Simulation summary

formula, symmetry, theory, result
Hf4InN, P2/m, r2SCAN meta-GGA, occupation n_5d per Hf atom 2.9; centre of gravity of the occupied Hf 5d states with respect to the Fermi energy -1.94 eV; occupation n_5s per In atom 1.1; centre of gravity of the occupied In 5s states with respect to the Fermi energy -6.15 eV; occupation n_5p per In atom 2.3; centre of gravity of the occupied In 5p states with respect to the Fermi energy -2.80 eV
RbInThBr6, P-31c, r2SCAN+rVV10, occupation n_4p per Rb atom 6.0; occupied Rb 4p band center relative to the valence band maximum -9.95 eV; occupation n_5s per In atom 2.0; occupied In 5s band center relative to the valence band maximum -1.84 eV; occupation n_5p per In atom 0.8; occupation n_6d per Th atom 2.1
orthorhombic Mg2O3H3Cl, "Pnma, orthorhombic", r2SCAN meta-GGA, occupation n_2p per O atom 5.3; occupied O 2p band center relative to the valence band maximum -1.81 eV; occupation n_1s per H atom 0.3; occupied H 1s band center relative to the valence band maximum -4.64 eV; occupation n_3p per Cl atom 5.7; occupied Cl 3p band center relative to the valence band maximum -1.17 eV
monoclinic C4H14Cl2N2O6Zn, "C2/c, monoclinic", r2SCAN+rVV10, occupation n_2p per N atom 3.8; occupied N 2p band center relative to the valence band maximum -6.69 eV; occupation n_1s per H atom 0.5; occupied H 1s band center relative to the valence band maximum -5.96 eV; occupation n_3d per Zn atom 10; occupied Zn 3d band center relative to the valence band maximum -4.19 eV
hexagonal Al3RhSc3Ge2, "P-62m, hexagonal", r2SCAN meta-GGA, occupation n_4s per Ge atom 1.3; centre of gravity of the occupied Ge 4s states with respect to the Fermi energy -9.52 eV; occupation n_4p per Ge atom 3.2; centre of gravity of the occupied Ge 4p states with respect to the Fermi energy -3.46 eV
tetragonal InNi2Pr2, "P4/mbm, tetragonal", r2SCAN meta-GGA, occupation n_5p per In atom 2.2; centre of gravity of the occupied In 5p states with respect to the Fermi energy -1.98 eV
tetragonal Rh2VHf3, "P4/mmm, tetragonal", r2SCAN meta-GGA, occupation n_5d per Hf atom 3.0; centre of gravity of the occupied Hf 5d states with respect to the Fermi energy -2.73 eV; occupation n_3d per V atom 3.9; centre of gravity of the occupied V 3d states with respect to the Fermi energy -1.67 eV; occupation n_4d per Rh atom 8.3; centre of gravity of the occupied Rh 4d states with respect to the Fermi energy -3.40 eV
Sc2Mn4Cu3C3, C2/c, r2SCAN meta-GGA, occupation n_2p per C atom 3.4; centre of gravity of the occupied C 2p states with respect to the Fermi energy -4.51 eV
monoclinic AlMo8V2, "C2/m, monoclinic", r2SCAN meta-GGA, occupation n_3d per V atom 3.8; centre of gravity of the occupied V 3d states with respect to the Fermi energy -1.77 eV; occupation n_4d per Mo atom 5.3; centre of gravity of the occupied Mo 4d states with respect to the Fermi energy -2.50 eV; occupation n_3p per Al atom 2.2; centre of gravity of the occupied Al 3p states with respect to the Fermi energy -3.13 eV
RbBaPuO4, I4mm, r2SCAN+U, occupation n_4p per Rb atom 5.9; occupied Rb 4p band center relative to the valence band maximum -9.87 eV; occupation n_5p per Ba atom 5.9; occupied Ba 5p band center relative to the valence band maximum -11.66 eV; occupation n_6d per Pu atom 1.7; occupied Pu 6d band center relative to the valence band maximum -3.15 eV
orthorhombic Zn5Ag7Mg, "Imm2, orthorhombic", r2SCAN meta-GGA, occupation n_4d per Ag atom 9.9; centre of gravity of the occupied Ag 4d states with respect to the Fermi energy -5.09 eV; occupation n_3d per Zn atom 10; centre of gravity of the occupied Zn 3d states with respect to the Fermi energy -7.78 eV
hexagonal Ga3IrMg3Ge2, "P-62m, hexagonal", r2SCAN meta-GGA, occupation n_5d per Ir atom 8.3; centre of gravity of the occupied Ir 5d states with respect to the Fermi energy -2.68 eV; occupation n_4s per Ga atom 1.2; centre of gravity of the occupied Ga 4s states with respect to the Fermi energy -6.65 eV; occupation n_4p per Ga atom 2.4; centre of gravity of the occupied Ga 4p states with respect to the Fermi energy -3.96 eV
monoclinic C2H8Co3O10S2, "P21/c, monoclinic", r2SCAN+rVV10, occupation n_2p per O atom 5.0; occupied O 2p band center relative to the valence band maximum -5.39 eV; occupation n_3p per S atom 1.3; occupied S 3p band center relative to the valence band maximum -8.61 eV
CsCl-type PdLu, "Pm-3m, cubic", r2SCAN meta-GGA, occupation n_5d per Lu atom 2.0; centre of gravity of the occupied Lu 5d states with respect to the Fermi energy -2.71 eV; occupation n_4f per Lu atom 14; centre of gravity of the occupied Lu 4f states with respect to the Fermi energy -5.19 eV; occupation n_4d per Pd atom 9.2; centre of gravity of the occupied Pd 4d states with respect to the Fermi energy -3.59 eV
La3Rh4In4, Immm, r2SCAN meta-GGA, occupation n_5d per La atom 2.0; centre of gravity of the occupied La 5d states with respect to the Fermi energy -2.34 eV; occupation n_4f per La atom 0.2; centre of gravity of the occupied La 4f states with respect to the Fermi energy -1.51 eV; occupation n_4d per Rh atom 8.5; centre of gravity of the occupied Rh 4d states with respect to the Fermi energy -2.04 eV
orthorhombic C6H4CoN4O2, "P212121, orthorhombic", r2SCAN+rVV10, occupation n_3d per Co atom 7.3; occupied Co 3d band center relative to the valence band maximum -1.93 eV; occupation n_2p per C atom 2.5; occupied C 2p band center relative to the valence band maximum -5.90 eV; occupation n_2p per O atom 4.7; occupied O 2p band center relative to the valence band maximum -4.30 eV
hexagonal GaNaSiO4, "P63, hexagonal", r2SCAN meta-GGA, occupation n_2p per O atom 5.1; occupied O 2p band center relative to the valence band maximum -2.06 eV
orthorhombic Au3GeBi, "Imma, orthorhombic", r2SCAN meta-GGA, occupation n_6s per Bi atom 1.9; centre of gravity of the occupied Bi 6s states with respect to the Fermi energy -11.03 eV; occupation n_6p per Bi atom 3.0; centre of gravity of the occupied Bi 6p states with respect to the Fermi energy -3.33 eV
tetragonal RhRuCaC2, "I-4m2, tetragonal", r2SCAN meta-GGA, occupation n_4d per Ru atom 6.9; centre of gravity of the occupied Ru 4d states with respect to the Fermi energy -3.47 eV; occupation n_4d per Rh atom 7.8; centre of gravity of the occupied Rh 4d states with respect to the Fermi energy -3.93 eV; occupation n_2p per C atom 3.2; centre of gravity of the occupied C 2p states with respect to the Fermi energy -4.73 eV
monoclinic NpCaTl2S4, "P2/m, monoclinic", r2SCAN+rVV10, occupation n_6s per Tl atom 1.9; occupied Tl 6s band center relative to the valence band maximum -4.40 eV; occupation n_6p per Tl atom 0.9; occupation n_6d per Np atom 2.3; occupation n_5f per Np atom 3.9; occupied Np 5f band center relative to the valence band maximum -1.05 eV
monoclinic C12H16N2, "P21/c, monoclinic", r2SCAN+rVV10, occupation n_2p per C atom 2.9; occupied C 2p band center relative to the valence band maximum -3.49 eV; occupation n_1s per H atom 0.8; occupied H 1s band center relative to the valence band maximum -4.61 eV; occupation n_2p per N atom 3.5; occupied N 2p band center relative to the valence band maximum -2.20 eV
CuZrSnS4, Imma, r2SCAN meta-GGA, occupation n_3p per S atom 4.7; centre of gravity of the occupied S 3p states with respect to the Fermi energy -3.89 eV
monoclinic V5CaO7, "P21/m, monoclinic", r2SCAN+U, occupation n_3d per V atom 3.4; occupied V 3d band center relative to the valence band maximum -2.39 eV; occupation n_2p per O atom 5.1; occupied O 2p band center relative to the valence band maximum -5.48 eV
monoclinic Pd8V2Ta, "C2/m, monoclinic", r2SCAN meta-GGA, occupation n_5d per Ta atom 3.7; centre of gravity of the occupied Ta 5d states with respect to the Fermi energy -3.26 eV; occupation n_3d per V atom 3.7; centre of gravity of the occupied V 3d states with respect to the Fermi energy -1.75 eV; occupation n_4d per Pd atom 9.2; centre of gravity of the occupied Pd 4d states with respect to the Fermi energy -3.33 eV
Au5InSi, P4/mmm, r2SCAN meta-GGA, occupation n_5d per Au atom 9.7; centre of gravity of the occupied Au 5d states with respect to the Fermi energy -5.03 eV; occupation n_5s per In atom 1.4; centre of gravity of the occupied In 5s states with respect to the Fermi energy -6.29 eV; occupation n_5p per In atom 2.5; centre of gravity of the occupied In 5p states with respect to the Fermi energy -4.10 eV
orthorhombic Sn4Cu4Dy3, "Immm, orthorhombic", r2SCAN meta-GGA, occupation n_5d per Dy atom 2.3; centre of gravity of the occupied Dy 5d states with respect to the Fermi energy -2.41 eV; occupation n_3d per Cu atom 9.7; centre of gravity of the occupied Cu 3d states with respect to the Fermi energy -3.18 eV; occupation n_5s per Sn atom 1.4; centre of gravity of the occupied Sn 5s states with respect to the Fermi energy -7.92 eV
tetragonal RuLaSiN, "P4/nmm, tetragonal", r2SCAN meta-GGA, occupation n_5d per La atom 1.6; centre of gravity of the occupied La 5d states with respect to the Fermi energy -3.23 eV; occupation n_4f per La atom 0.2; centre of gravity of the occupied La 4f states with respect to the Fermi energy -2.51 eV; occupation n_4d per Ru atom 7.5; centre of gravity of the occupied Ru 4d states with respect to the Fermi energy -2.41 eV
tetragonal Am2PbO2, "I4/mmm, tetragonal", r2SCAN meta-GGA, occupation n_6s per Pb atom 1.5; centre of gravity of the occupied Pb 6s states with respect to the Fermi energy -8.18 eV; occupation n_6p per Pb atom 2.5; centre of gravity of the occupied Pb 6p states with respect to the Fermi energy -1.19 eV; occupation n_6d per Am atom 1.5; centre of gravity of the occupied Am 6d states with respect to the Fermi energy -3.93 eV
SrCa2MgAu4, R-3m, r2SCAN meta-GGA, occupation n_5d per Au atom 9.8; centre of gravity of the occupied Au 5d states with respect to the Fermi energy -4.72 eV
triclinic TiCrO3, "P1, triclinic", r2SCAN+U, occupation n_3d per Cr atom 4.1; occupied Cr 3d band center relative to the valence band maximum -3.77 eV; occupation n_3d per Ti atom 2.1; occupied Ti 3d band center relative to the valence band maximum -3.45 eV; occupation n_2p per O atom 5.0; occupied O 2p band center relative to the valence band maximum -5.20 eV
monoclinic V(C4O4)F·2H2O, "P21/c, monoclinic", r2SCAN+U+rVV10, occupation n_3d per V atom 3.0; occupied V 3d band center relative to the valence band maximum -2.49 eV; occupation n_1s per H atom 0.4; occupied H 1s band center relative to the valence band maximum -8.77 eV; occupation n_2p per C atom 2.2; occupied C 2p band center relative to the valence band maximum -6.26 eV
rhombohedral AmOF, "R-3m, rhombohedral", r2SCAN meta-GGA, occupation n_6d per Am atom 1.1; occupied Am 6d band center relative to the valence band maximum -4.75 eV; occupation n_5f per Am atom 6.2; occupied Am 5f band center relative to the valence band maximum -0.60 eV; occupation n_2p per O atom 4.8; occupied O 2p band center relative to the valence band maximum -3.54 eV